With r2SCAN+rVV10, we obtain for PbHS in P21/c, No. 14 an average QTAIM atomic volume of Pb of 28.7 Å3, an average QTAIM atomic volume of H of 9.2 Å3 and an average QTAIM atomic volume of S of 28.7 Å3.
Calculations on Sc4HfN4 in R-3m, No. 166 with DFT-r2SCAN yield an average QTAIM atomic volume of Sc of 11.0 Å3, an average QTAIM atomic volume of Hf of 10.8 Å3 and an average QTAIM atomic volume of N of 13.8 Å3.
Calculations on BaAgPuO5 in C2/c with r2SCAN+U yield an average QTAIM atomic volume of Ag of 21.4 Å3, an average QTAIM atomic volume of Ba of 25.9 Å3, an average QTAIM atomic volume of Pu of 13.2 Å3 and an average QTAIM atomic volume of O of 15.4 Å3.
Calculations on KScSe2 in R-3m, No. 166 with r2SCAN+rVV10 yield an average QTAIM atomic volume of K of 20.7 Å3, an average QTAIM atomic volume of Sc of 10.9 Å3 and an average QTAIM atomic volume of Se of 35.6 Å3.
With DFT-r2SCAN, we obtain for full-Heusler Ir2MnAl an average QTAIM atomic volume of Ir of 20.7 Å3, an average QTAIM atomic volume of Mn of 9.1 Å3 and an average QTAIM atomic volume of Al of 4.5 Å3.
Calculations on KCe2S6 in Immm, No. 71 with r2SCAN+rVV10 yield an average QTAIM atomic volume of K of 21.1 Å3, an average QTAIM atomic volume of Ce of 18.3 Å3 and an average QTAIM atomic volume of S of 27.7 Å3.
Calculations on K2AgCeBr6 in P21/c, No. 14 with r2SCAN+U yield an average QTAIM atomic volume of K of 22.7 Å3, an average QTAIM atomic volume of Ag of 20.6 Å3, an average QTAIM atomic volume of Ce of 21.0 Å3 and an average QTAIM atomic volume of Br of 41.3 Å3.
Calculations on Na2PtC2 in P-3m1 with DFT-r2SCAN yield an average QTAIM atomic volume of Na of 9.8 Å3, an average QTAIM atomic volume of Pt of 34.9 Å3 and an average QTAIM atomic volume of C of 17.9 Å3.